Calculations on HCOOH(ads) → COOH(ads) + H(ads) on acetylacetonate-covered Mo(321) (1.8 ligands/nm²) (1.67 nm² cell, acac: acetylacetonate) with optB88-vdW//rev-vdW-DF2 (remark: the same calculation in rev-vdW-DF2 missed its lab check on clean surfaces' barriers; the layer has a lower arrangement that the search missed) yield a forward activation barrier from the adsorbed reactant of 0.29 eV and a transition-state energy relative to the separately adsorbed products of 0.92 eV. Calculations on the reaction Hf(CH3)Cp2* → HfCp2* + CH3* on Hf/N-terminated HfN(100) with RPBE//rev-vdW-DF2 (remark: the saddle has no imaginary mode on a rigid slab) yield a forward activation barrier from the adsorbed reactant of 0.38 eV. Calculations on the reaction Ru(C6H6)(chd)* → Ru(C6H6)* + chd* on Al-terminated RuAl(100) precovered with 16.1 H per nm² (1.61 nm² cell, chd: 1,3-cyclohexadiene) with rev-vdW-DF2 (remark: this method missed its lab check on clean surfaces' barriers; only an estimate, as no saddle converged) yield a forward activation barrier from the adsorbed reactant of 3.03 eV and an Ea,app (from the gas-phase reactant) of 1.31 eV. With r²SCAN+rVV10//rev-vdW-DF2, we obtain for ligand dissociation Ir(CF₃C(O)CC(CF₃)O)(CO)₂* → Ir(CO)₂* + CF₃C(O)CC(CF₃)O* on the (100) facet of Ir (remark: the same calculation in rev-vdW-DF2 missed its lab check) a forward activation barrier from the adsorbed reactant of 0.21 eV. With RPBE//rev-vdW-DF2, we obtain for CH₃CH* dissociation to CH₃C* + H* at the (100) surface of rhodium a forward activation barrier from the adsorbed reactant of 0.07 eV. With r²SCAN+rVV10//rev-vdW-DF2, we obtain for the surface reaction (CH₃)₂NNH₂_ads → CH₃N(CH₂)NH₂_ads + H_ads on Ru(0001) with 5.9 × 10¹⁴ cm⁻² of preadsorbed Cl (1.02 nm² cell) (remark: the same calculation in rev-vdW-DF2 missed its lab check on clean surfaces' barriers) a forward activation barrier from the adsorbed reactant of 0.45 eV and a change in transition-state energy from the clean surface, with both energies relative to the gas of 0.35 eV. With r²SCAN+rVV10//rev-vdW-DF2, we obtain for the CH₃C(CH₂)NH₂* → CH₃C(CH)NH₂* + H* step on the (101) face of Al/Cu-terminated θ-CuAl₂ (remark: the same calculation in rev-vdW-DF2 missed its lab check) a forward activation barrier from the adsorbed reactant of 1.07 eV and an Ea,app (from the gas-phase reactant) of -0.12 eV. With rev-vdW-DF2, we obtain for the reaction Al(N(CH3)2)(Cp)* → Al(N(CH3)2)* + (Cp)* on Al-terminated D023-ZrAl3(110) (remark: this method missed its lab check) a forward activation barrier from the adsorbed reactant of 0.54 eV.